DFT results

sulfur (S) [Pm-3m], (11-20) surface, 8.9 Å film / DFT-PBEsol / work function 5.1 eV [lab value: S (Fddd): work function = 5.4 eV]
hexagonal tungsten disilicide (0001) surface, 4.4 Å film / rev-vdW-DF2 / work function 4.7 eV [lab value: WSi2 (I4/mmm): work function = 4.62 eV]
Zr3SnS8 [P-3m1], sheet, 1 layer / WC (remark: doubtful) / work function 6.5 eV
Al₄C₂Si (11-20) surface [R-3m], 8.9 Å film / DFT-r2SCAN / work function 4.0 eV
TaW₆ (001) surface [C2/m], 7.0 Å film / DFT (LDA) / work function 4.3 eV
alpha-AgF2 [Pbca], sheet, 2 layers / PBE+rVV10L / work function 7.0 eV
Ta₂AsP (010) surface [Imm2], 6.8 Å film / DFT-PBEsol / work function 4.8 eV
Fe₃Co₂Ni (010) surface [Cmmm], 5.8 Å film / DFT-PBE / work function 4.8 eV
CrPSe4 [C2/m], sheet, 1 layer / DFT (LDA) / work function 5.2 eV
BaTl₂ (11-20) surface [P6₃/mmc], 7.9 Å film / DFT-PBEsol / work function 3.4 eV
Ag₃Sn, (100) film, about 7 Å thick, with Cu for the outermost Ag / WC / work function 4.5 eV
Hf3VSe8, As substituting for Se (next to 3 Hf) in a sheet, 12.5% As / DFT-PBEsol / work function 5.6 eV
TaPtS4, sheet / DFT-PBE / work function 5.1 eV
WCr₂Si₆ (001) surface [C222], 19.2 Å film / DFT-r2SCAN (remark: doubtful) / work function 4.1 eV
Mo₂CoS₄ (010) surface [C2/m], 8.0 Å film / DFT-PBE / work function 4.9 eV
AlCu, (11-20) film, about 8 Å thick, with Sn for the outermost Al / DFT-r2SCAN / work function 4.6 eV